First-principles data

bare β-Si3N4(0001), band of the scissor of CH2 bonded to C and N (mixed with the antisymmetric deformation of CH3 bonded to C; the higher in wavenumber of 2 such; one mode per cell) at the reacting site after the step Hf(NEtMe)4 → Hf(NEtMe)3* + NEtMe*, 1.5 nm² cell by r2SCAN+rVV10 (remark: not checked against measurements; the product may have lower forms) => infrared intensity (per cell, field normal to the surface) 2.5 km/mol
otherwise H-terminated Si(110), band of the Si-H stretch of SiH bonded to three Si (2 modes per cell) at the reacting site after the step Si2H6(g) → SiH3* + SiH3* (at two bonded surface atoms (bare Ge and bare Ge)), in-plane cell area of 1.3 nm² by PBEsol (remark: not checked against measurements; the product may have lower forms) => infrared intensity (per cell, field normal to the surface) 12 km/mol
hydroxylated α-Al2O3(0001), with 15.3 bridging OH per nm², band of the O-H stretch of hydrogen-bonded OH bonded to two Al and Hf (the lower in wavenumber of 2 such; one mode per cell) at the reacting site after the step O-HfCl3* + H2O → O-HfCl2(OH)* + HCl (earlier: HfCl4 binds at O-H and loses Cl as HCl), 1.4 nm² cell by PBEsol (remark: not checked against measurements; the product may have lower forms) => infrared intensity (per cell, field normal to the surface) 5.7 km/mol
OH-terminated amorphous SiO2 (4.1 OH nm⁻²), band of the antisymmetric Si-O stretch of O bonded to two Si (one mode per cell) at the reacting site after the step O-H* + SiCl4 → O-SiCl3* + HCl, in-plane cell area of 1.5 nm² by PBEsol (remark: not checked against measurements; one small patch, and a learned potential made the glass; the product may have lower forms; rough, from few k-points) => infrared intensity (per cell, summed over both in-plane directions) 310 km/mol